* Cs2LiBiBr6 (Fm-3m, no. 225), +0.5% uniaxial strain along [111]: MACE-MPA-0 (machine-learned potential) elastic strain energy 0.060 meV atom⁻¹, stress along the uniaxial loading direction (positive for tension) 0.104 GPa
* AgBiCrMoO8 (I-4, no. 82), -3% biaxial strain in the (110) plane: PBE elastic strain energy 8.152 meV atom⁻¹, half-trace of the in-plane stress tensor (compression negative) -3.191 GPa
* Sn2Ge5Si (I-42m, no. 121), +1% biaxial strain in the (001) plane: PET-OMAD-S (machine-learned potential) elastic strain energy 1.326 meV atom⁻¹, half-trace of the in-plane stress tensor (compression negative) 0.839 GPa
* In2AsSb (P-4m2, no. 115), -1.5% biaxial strain in the (100) plane: PET-OMAD-S+D3(BJ) (machine-learned potential) elastic strain energy 3.999 meV atom⁻¹, half-trace of the in-plane stress tensor (compression negative) -1.404 GPa
* SnAl2GeO6 (R3), +1.2% biaxial strain in the (0001) plane: WC (remark: doubtful: it includes the strain energy of another functional's geometry) elastic strain energy 2.546 meV atom⁻¹
* Mg2NCl (R-3m), +1.5% shear strain between [11-20] and [1-100]: PBEsol elastic strain energy 0.832 meV atom⁻¹, shearing stress (τ) 1.285 GPa
* Ti6ZnSn (P-6m2), +1% biaxial strain in the (11-20) plane: PET-OMAD-S (machine-learned potential) elastic strain energy 1.771 meV atom⁻¹, half-trace of the in-plane stress tensor (compression negative) 1.568 GPa
* WMoSe4 (Pmmn, no. 59), -0.5% uniaxial strain along [010]: GFN1-xTB (tight binding) elastic strain energy 0.110 meV atom⁻¹, stress along the uniaxial loading direction (positive for tension) -0.355 GPa
* rock-salt NaF (Fm-3m), +2% biaxial strain in the (001) plane, other dimensions held: r2SCAN (remark: doubtful) elastic strain energy 2.953 meV atom⁻¹
* 8H-zinc sulfide, +3% uniaxial strain along [0001]: Stillinger-Weber (force field) elastic strain energy 3.491 meV atom⁻¹, stress along the uniaxial loading direction (positive for tension) 1.929 GPa
* ilmenite-type magnesium metastannate (R-3, no. 148), -1% biaxial strain in the (0001) plane: rigid-ion Morse (force field) elastic strain energy 2.468 meV atom⁻¹, half-trace of the in-plane stress tensor (compression negative) -3.526 GPa
* inverse spinel magnesium gallate (Imma, no. 74), -2.4% uniaxial strain along [010]: GFN1-xTB (tight binding) elastic strain energy 2.899 meV atom⁻¹, stress along the uniaxial loading direction (positive for tension) -3.750 GPa
* vacancy-ordered double perovskite Cs2TeCl6 (Fm-3m), -1.6% uniaxial strain along [110]: PET-MAD-S 1.6 (machine-learned potential) elastic strain energy 0.506 meV atom⁻¹, stress along the uniaxial loading direction (positive for tension) -0.312 GPa
* NbWO4 (Cmmm, no. 65), +0.8% uniaxial strain along [010]: PET-OMAD-S (machine-learned potential) elastic strain energy 1.215 meV atom⁻¹, stress along the uniaxial loading direction (positive for tension) 4.253 GPa
* KLaCd2O4 (P4/mmm, no. 123), +1% uniaxial strain along [100]: SevenNet-0 (machine-learned potential) elastic strain energy 0.480 meV atom⁻¹, stress along the uniaxial loading direction (positive for tension) 0.910 GPa
* boron nitride (Fmm2, no. 42), +1.5% biaxial strain in the (010) plane: LDA elastic strain energy 12.87 meV atom⁻¹, half-trace of the in-plane stress tensor (compression negative) 15.84 GPa
* Ba2ZrSnO6 (P4/mmm, no. 123), +1% biaxial strain in the (001) plane, other dimensions held: PET-OMat-S+D3(BJ) (machine-learned potential) elastic strain energy 3.148 meV atom⁻¹, half-trace of the in-plane stress tensor (compression negative) 3.353 GPa
* Zn2SSe (P-4m2), +1.6% biaxial strain in the (110) plane: Stillinger-Weber (force field) elastic strain energy 4.109 meV atom⁻¹, half-trace of the in-plane stress tensor (compression negative) 1.889 GPa
* ScGaAl2N4 (P-42m, no. 111), -1.6% biaxial strain in the (001) plane: PET-MAD-S 1.6 (machine-learned potential) elastic strain energy 4.434 meV atom⁻¹, half-trace of the in-plane stress tensor (compression negative) -3.915 GPa
* Ba2ZrTiO6 (P4/mmm, no. 123), -0.5% biaxial strain in the (110) plane: rigid-ion Morse (force field) elastic strain energy 0.650 meV atom⁻¹, half-trace of the in-plane stress tensor (compression negative) -1.530 GPa
* InGa2P3 (I-4m2, no. 119), +2.25% biaxial strain in the (110) plane, other dimensions held: GFN1-xTB (tight binding) elastic strain energy 11.46 meV atom⁻¹, half-trace of the in-plane stress tensor (compression negative) 3.284 GPa
* L12 TiZn3 (Pm-3m), +1% uniaxial strain along [110]: SevenNet-l3i5 (machine-learned potential) elastic strain energy 0.464 meV atom⁻¹, stress along the uniaxial loading direction (positive for tension) 0.974 GPa
* CrSi2 (P6422), +2.4% uniaxial strain along [0001]: PET-MAD-S 1.6 (machine-learned potential) elastic strain energy 6.360 meV atom⁻¹, stress along the uniaxial loading direction (positive for tension) 7.253 GPa
* SiGe7 (P-43m, no. 215), +1.6% biaxial strain in the (111) plane, other dimensions held: PET-OMAD-S (machine-learned potential) elastic strain energy 5.807 meV atom⁻¹, half-trace of the in-plane stress tensor (compression negative) 2.486 GPa